Calculated properties

Calculations on Ca1 Ga1 Sc1 (space group P4/nmm) with r²SCAN yield a lattice constant a of 4.763 Å and a lattice constant c of 6.952 Å. With GGA-PBEsol, we obtain for the point defect Pb_Ni in awaruite (Ni₃Fe) (1 in 24) a lattice constant a of 3.531 Å, a mean distance from the doped site to its 12 nearest neighbours of 2.607 Å and a change in volume per atom of 3.773 %. With r²SCAN, we obtain for Zn substituting for Cu in Au2CuAlTe4 (space group I-42m) (1 in 4) a lattice constant a of 6.034 Å, a lattice constant c of 12.67 Å, a mean distance from the doped site to its 4 nearest neighbours of 2.646 Å and a change in volume per atom of 0.934 %. Calculations on Cd4 S5 Te2 Zn3 (space group R3m) with r²SCAN yield a lattice constant a of 4.119 Å and a lattice constant c of 72.31 Å. With r²SCAN, we obtain for the point defect Co_Ti in Mg1 S4 Sc1 Ti1 (space group Imma) (1 in 4) a lattice constant a of 7.364 Å, a lattice constant b of 7.489 Å, a lattice constant c of 10.48 Å, a mean distance from the doped site to its 6 nearest neighbours of 2.514 Å and a change in volume per atom of -0.722 %. With r²SCAN, we obtain for the point defect La_Sc in Hf1 Pd6 Sc1 (space group P6₃/mmc) (1 in 4) a lattice constant a of 5.658 Å, a lattice constant c of 9.283 Å, a mean distance from the doped site to its 12 nearest neighbours of 2.887 Å and a change in volume per atom of 2.121 %. Calculations on Sr2PtH6 (space group Cmce) with HSE06 yield a lattice constant a of 13.75 Å, a lattice constant b of 5.648 Å, a lattice constant c of 5.649 Å, a density of 5.700 g/cm³, a mean distance to the nearest neighbour of 2.013 Å and a shortest distance between two atoms of 1.651 Å. Calculations on Cs1 S2 Sc1 (space group P6₃/mmc) with HSE06 yield a lattice constant a of 3.878 Å, a lattice constant c of 15.84 Å, a density of 3.895 g/cm³, a mean distance to the nearest neighbour of 2.825 Å and a shortest distance between two atoms of 2.627 Å. Calculations on In substituting for Ga in L12 Fe3Ga (space group Pm-3m) (1 in 8) with r²SCAN yield a lattice constant a of 3.664 Å, a mean distance from the doped site to its 12 nearest neighbours of 2.649 Å and a change in volume per atom of 1.824 %. Calculations on Zr substituting for Y (next to 2 As and 4 Se) in Y4AsSe3 (space group I4/mmm) (1 in 16) with r²SCAN yield a lattice constant a of 5.751 Å, a lattice constant c of 11.54 Å, a mean distance from the doped site to its 6 nearest neighbours of 2.837 Å and a change in volume per atom of -1.004 %. With r²SCAN, we obtain for the point defect Sb_Bi in As1 Bi2 Zr6 (space group P31m) (1 in 6) a lattice constant a of 7.724 Å, a lattice constant c of 3.903 Å, a mean distance from the doped site to its 9 nearest neighbours of 3.021 Å and a change in volume per atom of -0.618 %. With r²SCAN, we obtain for the point defect Sb_P (4-fold site) in Ca2 Ga1 P3 Pt7 (space group F222) (1 in 12) a lattice constant a of 5.675 Å, a lattice constant b of 5.674 Å, a lattice constant c of 27.61 Å, a mean distance from the doped site to its 4 nearest neighbours of 2.563 Å and a change in volume per atom of 2.021 %. Calculations on B2 Co1 Ni4 Pd1 (space group Pm) with r²SCAN yield a lattice constant a of 2.864 Å, a lattice constant b of 6.687 Å, a lattice constant c of 4.334 Å, a density of 8.942 g/cm³, a mean distance to the nearest neighbour of 2.060 Å and a mean distance from Co to its 13 nearest neighbours of 2.501 Å. With r²SCAN, we obtain for the point defect Ba_Cs in Cl6 Cs2 Th1 (space group Fm3̄m) (1 in 8) a lattice constant a of 10.76 Å, a mean distance from the doped site to its 12 nearest neighbours of 3.583 Å and a change in volume per atom of -1.934 %. With HSE06, we obtain for Al1 Cu2 Ga1 S4 (space group Fmm2) (remark: doubtful: a label or description may not fit the structure that was computed) a lattice constant a of 7.430 Å and a lattice constant b of 7.426 Å. Calculations on As substituting for S (site 1 of 5) in HgZn6S5Se2 (space group Cm) (1 in 15) with r²SCAN yield a lattice constant a of 6.746 Å, a lattice constant b of 3.895 Å, a lattice constant c of 22.86 Å, a mean distance from the doped site to its 4 nearest neighbours of 2.384 Å and a change in volume per atom of 0.492 %.